First-principles data

| Formula | Case | Method | Remark | Shortest Cl_ads–Al_surf bond distance [Å] | Shortest H_ads–Al_surf bond distance [Å] | Shortest Si_ads–O_surf bond distance [Å] | Largest change in d(Si–Cl) from the free to the adsorbed molecule [Å] | Largest change in d(Si–H) from the free to the adsorbed molecule [Å] |
|---|---|---|---|---|---|---|---|---|
| SiHCl3 adsorbed on bare α-Al2O3(0001) | coverage 0.73 per nm², intact | r²SCAN+rVV10 | at best metastable, as a reacted form is lower in r2SCAN+rVV10; a bond of the surface opens | 2.24 | 1.69 | 1.67 | 0.329 | 0.195 |